Computed values

Formula, Symmetry, System, Method, Remark, Result
zincblende SiGe, -, "point defect Mn_Si, an ordered alloy, charge 0, spin 3/2, about C3v symmetry, nucleus: Ge with 3 Si at 2.37 to 2.40 Å and 1 Mn at 2.51 Å, 2.51 Å from the atom with the most spin, mean of 3 alike", DFT-HSE06, may be spin-contaminated; sensitive to the k-mesh; the isotropic part lacks core polarization, principal ⁷³Ge hyperfine value (smallest in size) 11.0 MHz; principal ⁷³Ge hyperfine value (middle in size) 11.3 MHz; principal ⁷³Ge hyperfine value (largest in size) 23.7 MHz
bond cleavage in CH3OH* to yield CH2OH* and H* on Ru(10-15) with an acetylacetonate adlayer of 1.8 ligands nm⁻², -, "1.69 nm² cell, acac: acetylacetonate", RPBE//rev-vdW-DF2, not checked against measurements, reaction energy (each species adsorbed separately) -0.12 eV
Al(CH3CH(CH2)CH3)2(Cp)(a) → Al(CH3CH(CH2)CH3)2(a) + Cp(a) on aluminum-terminated RuAl(100), -, -, rev-vdW-DF2, "this method missed its lab check; an adsorbate's ring lies on the surface, and has nearly left its metal; no saddle, and the path may rise further", energy of the proposed path's top above the adsorbed reactant 0.11 eV
"rupture of the Si–N linkage of the SiF2-NH moiety in a ring-shaped silicon nitride model cluster, SiF2NH(SiH2NH), by H3PO4 in water", -, "3 further explicit waters, etchant at 1 mol/L, an alternative to the lowest path found, associative path", LC-ωPBE-D3(BJ)/SMD//B3LYP-D4, this method missed its lab check; ωB97M-V's Si-N barriers are far below those from measured etch rates, Gibbs energy barrier at 25 °C (largest rise from the reactants or any minimum reached first) 36.4 kJ/mol
gas-phase dissociative electron attachment e⁻ + AsMe2(NEtMe) → AsMe(NEtMe)⁻ + CH3, -, -, PBE0-D3(BJ)//ωB97X-D3(BJ), not checked against measurements, thermochemical threshold energy at 0 K 1.91 eV
amorphous oxide of Ga and Zn in the atomic ratio 1:5, -, "O atom (bonded to 1 Ga and 2 Zn; 1.74 Å from the defect) at interstitial H (charge -1; as a hydroxyl; nearest metals Zn at 2.3 Å, Zn at 2.3 Å, Zn at 2.4 Å, Zn at 2.6 Å and Zn at 2.9 Å)", HSE06 on r2SCAN geometries, "such values missed their lab check; a learned potential made the glass; it may ionize in a larger cell; metals trap two of the electrons, and in HSE06 such forms are almost never as stable as charge +1; includes a lasting rearrangement of the glass", quadrupole coupling C_Q of ¹⁷O 4.37 MHz
16-formula-unit cell of α-PbO2-phase TiO2 containing 1 In and 1 P in place of Ti atoms, -, "lowest arrangement found, stress-free, space group P1", r2SCAN+rVV10, not checked against measurements; the α-PbO2-type cell's phonons weren't tested, shortest lattice constant 4.545 Å; middle lattice constant 4.873 Å; longest lattice constant 5.587 Å; volume per formula unit 30.93 Å³; largest displacement from an ideal site 0.60 Å
"amorphous mixed oxide of indium, gallium and zinc in the atomic proportions 2:3:1", -, "H atom (neighbours Ga at 1.53 Å (which has 3 O); nearest O at 2.55 and 2.57 Å) at interstitial H (charge -1; as H on metal; nearest metals Ga at 1.5 Å, Ga at 2.4 Å, Ga at 2.8 Å, Ga at 3.1 Å and Ga at 3.3 Å)", HSE06 on r2SCAN geometries, "such values missed their lab check, which had only other elements; a learned potential made the glass; usually not the lowest form at this charge; includes a lasting rearrangement of the glass", quadrupole coupling C_Q of ²H 0.084 MHz; field-gradient asymmetry η 0.11
Zn7MgSe8, "F-43m, cubic", "point defect Cu_Mg, an ordered alloy, with the pure elements as reservoirs", DFT-HSE06, not checked against measurements, formation energy with Fermi level in mid gap 2.40 eV; most stable charge with Fermi level in mid gap -1 e; formation energy with Fermi level at valence band top (charge 0) 2.79 eV; formation energy with Fermi level at valence band top (charge -1) 3.65 eV
Ge(001) 2×1 surface without co-adsorbates, -, "reaction SiH2Cl* → SiHCl* + H* (decomposition of an adsorbed fragment; the group's H moves to a surface Ge atom that is bonded to its site, and its Si atom bonds to a surface Ge atom that is bonded to its site) at neighbouring atoms of two dimers in one row (Ge-SiH2Cl and Ge-Cl), 2.56 nm² cell", r2SCAN+rVV10, not checked against measurements; the reference surface relaxed to a lower form, "reaction energy (to the product, at the best site found) -0.14 eV"
alpha-Al2O3, "R-3c, rhombohedral", "Zr_Al–Ga_Al pair, charge 0, spin 1/2, about C1 symmetry, nucleus: O with 3 Al at 1.82 to 1.94 Å and 1 Zr at 2.09 Å, 2.09 Å from the atom with the most spin", PBEsol on HSE06 geometries, this charge is never the stable one, isotropic ¹⁷O hyperfine coupling a 2.19 MHz; axial ¹⁷O hyperfine coupling b (A∥ = a + 2b) -5.30 MHz; quadrupole coupling eQVzz/h of ¹⁷O -2.60 MHz; net spin on the atom (in its Voronoi cell) 0.064 electrons
reaction Ir(cyclo[CCH2CH2CHCHCH2CH2CH])(EtCp)* → Ir(EtCp)* + cyclo[CCH2CH2CHCHCH2CH2CH]* on Si-terminated IrSi(011) (axes b < a < c), -, -, RPBE//rev-vdW-DF2, "the barrier may be far too high, as the path may not begin at the reactant's lowest pose", activation barrier from the adsorbed reactant 1.23 eV
CH3NCH* → CH3N* + CH* on Si/Ti-terminated Ti5Si3(0001), -, -, optB88-vdW//rev-vdW-DF2, not checked against measurements; the program warned about an electronic state, reaction energy (each species adsorbed separately) -1.12 eV
(001) surface of CuCl2, -, "reaction Cu(CNCH3)2* + 2 Cl* → Cu vacancy + CuCl2(CNCH3)2(g) at a top Cu atom (originally bonded to 4 Cl), 1.67 nm² cell", rev-vdW-DF2//r2SCAN+rVV10, not checked against measurements; a lower magnetic state may exist; a state may be metastable; another spin state is close in energy; its electronic state is in doubt, desorption energy of the etch product 2.36 eV
SiH3CH3* on Ni–Si-terminated NiSi(111) with 1.9 preadsorbed Cp groups per nm², -, 1.54 nm² cell, rev-vdW-DF2, this method missed its lab check on clean surfaces; an adsorbed state may be short-lived, adsorption energy (negative if bound) -0.37 eV
a-GeS2, -, "one HCl molecule, at one cell's bottleneck, centred 2.56 Å from the nearest atom of the undisturbed glass, closest contact H to S 1.97 Å", transition-state theory on r2SCAN+rVV10, "not checked against measurements; a learned potential made the glass; for the intact gas, which may also react with the glass; uncertain by an order of magnitude or more; a real film may be far more permeable", "log10 of the permeability in mol/(m s Pa) (that cell's, dilute gas, 200 °C) -22.0; log10 of the permeability in mol/(m s Pa) (that cell's, dilute gas, 400 °C) -20.0"